Calculated properties

We ran BEEF-vdW on a neutral nitrogen interstitial defect (N_i) in AgY2Ge2 (space group P4/mbm, #127) (30-atom cell) and found that its density of states within about 0.4 eV of the Fermi energy is 0.402 states/eV per atom.

When Si5Ge2Sn3 (space group Imm2, #44) is calculated with r²SCAN, the lattice parameter a is 4.110 angstrom, the b-axis lattice constant is 4.114 angstrom and the c-axis lattice parameter is 29.26 angstrom.

We ran GGA-PBEsol on a neutral H interstitial in Fr2LuAgBr6 (space group Fm-3m) (30-atom cell) and found that its computed largest eigenvalue gap in the neighborhood of the Fermi level is 1.694 eV and its computed energy gap between occupied and unoccupied states is 1.694 eV.

When NbCs2OCl5 (space group I4mm, #107) is calculated with HSE06, the lattice parameter a is 7.251 angstrom and the c-axis lattice parameter is 10.95 angstrom.